Computed values

DFT (r2SCAN) gives Mg2TeO5 (space group C2/c) a theoretical density of 4.80 g/cm3, a formation energy ΔEcp relative to the most competing phases of 10 meV atom⁻¹ and a cohesive energy per atom of 4.60 eV per atom.
DFT (r2SCAN) gives M'-ytterbium tantalate a theoretical density of 9.73 g/cm3, a formation energy ΔEcp relative to the most competing phases of -57 meV atom⁻¹ and a cohesive energy per atom of 6.92 eV per atom.
DFT (r2SCAN) gives NbGaGe (space group Cmcm) a theoretical density of 8.00 g/cm3, a formation energy ΔEcp relative to the most competing phases of 13 meV atom⁻¹, a cohesive energy per atom of 4.74 eV per atom and a density of states at the Fermi energy of 0.24 per eV per atom.
r2SCAN+U predicts that CrGeSbO6 (space group P-421m) has a theoretical density of 6.07 g/cm3 and a formation energy ΔEcp relative to the most competing phases of 72 meV atom⁻¹.